First-principles data

[r²SCAN] CFe2Nd2Si2 (C2/m, monoclinic): Nd-5d N(E_F) per eV per Nd atom = 0.31, Fe-3d N(E_F) per eV per Fe atom = 0.47, Si-3p N(E_F) per eV per Si atom = 0.13, C-2p N(E_F) per eV per C atom = 0.058
[r²SCAN] RbIF4 (C2/c): EFG V_zz (Rb) = -2.83 ×10²¹ V/m², rubidium electric field gradient (EFG) asymmetry parameter = 0.46, Rb quadrupolar coupling magnitude = 9.15 MHz, highest-frequency Rb NQR line = 4.73 MHz, EFG V_zz (I) = -221 ×10²¹ V/m², iodine electric field gradient (EFG) asymmetry parameter = 0.02
[r²SCAN] MoNi2Rh6 (C2/m, monoclinic): density of states at the Fermi level = 1.02 per eV per atom
[r²SCAN+rVV10] CrNpSe4 (P2/m): hole effective mass along b = 1.3 m₀
[r²SCAN] In4MgRh (Pmma, orthorhombic): bulk resistivity times mean free path along the axis where the product is largest = 24.9 ×10⁻¹⁶ Ω m²
[r²SCAN] CaCd2F8Li (Pmmm, orthorhombic): shortest Li–F bond length = 2.27 Å, shortest Cd–F bond length = 2.29 Å, shortest Ca–F bond length = 2.32 Å
[r²SCAN] Ni5Sc6 (Immm, orthorhombic): reflectance at 450 nm = 38 %, reflectance at 550 nm = 38 %, reflectance at 633 nm = 42 %, reflectance at 650 nm = 44 %
[r²SCAN] As8CoRu3 (P2/m, monoclinic): ε′(633 nm) = 21, Im(ε) at 633 nm = 11
[r²SCAN] LaRhCuP2 (I-4m2): average volume per atom = 16.6 Å3/atom
[r²SCAN] AuPd5Sb (P4/mmm, tetragonal): Fermi-level DOS including spin-orbit effects = 0.44 per eV per atom
[r²SCAN+rVV10] BiS4Sn2 (R-3m, rhombohedral): average volume per atom = 24.6 Å3/atom
[r²SCAN shifted to the HSE06 gap] CsO4Pb2 (R3m, rhombohedral): optical absorption edge at 1 μm⁻¹ (direct transitions only) = 2.80 eV, calculated absorption edge offset above E_g = 0.05 eV, optical absorption edge at 10 μm⁻¹ (direct transitions only) = 3.33 eV, optical absorption coefficient for vertical transitions at a wavelength of 589 nm = 0.00 per μm, η_max of an ideal 0.5 μm thick solar cell (direct transitions only) = 6.9 %
[r²SCAN+rVV10] PRbS4Sn (P2_1/m, monoclinic): calculated lowest direct bandgap = 2.03 eV, calculated energy gap including spin-orbit interaction = 1.98 eV
[r²SCAN+U] Ba2NiRuO6 (P63/mmc): average QTAIM charge of Ba = 1.61 e, average QTAIM charge of Ni = 1.43 e, average QTAIM charge of Ru = 2.04 e, average QTAIM charge of O = -1.11 e
[r²SCAN] CaAgF6 (P-1): average volume per atom = 13.8 Å3/atom
[r²SCAN+rVV10] Eu4I3P2 (P-3m1, trigonal): magnetic moment per atom = 3.00 μB/atom